We ran HSE06 on the (112̄0) surface plane of Sr₂TeBr₂ (#164) (slab thickness = 4.7 Å) and found that its calculated band gap Eg is 3.87 eV.
We ran HSE12 on Al₂SiSe (#122) and found that its calculated band gap Eg is 1.99 eV.